r2SCAN+rVV10 gives NpAc<sub>2</sub>Cs<sub>3</sub>Se<sub>6</sub> (C2/m) a calculated minimum direct band gap of 1.35 eV and a calculated band-gap energy (incl. SOC) of 1.05 eV. r2SCAN gives GaHf<sub>4</sub>Ge<sub>7</sub> (I-4m2) an electronic DOS at the Fermi energy of 0.23 per eV per atom.